Task: estimate the r²SCAN result for AlN (aluminum nitride) [P6_3mc, No. 186] (wurtzite structure, in tension along [10-10], other stresses relaxed).
Answer: lateral strain normal to both the tensile axis and [-12-10] at 1% elongation -0.2 %, lateral strain normal to both the tensile axis and [-12-10] at 2.5% elongation -0.5 %, lateral strain normal to both the tensile axis and [-12-10] at 5% elongation -1.2 %, lateral strain normal to both the tensile axis and [-12-10] at 7.5% elongation -1.9 %, lateral strain normal to both the tensile axis and [-12-10] at 10% elongation -2.8 % and lateral strain normal to both the tensile axis and [-12-10] at 12.5% elongation -3.8 %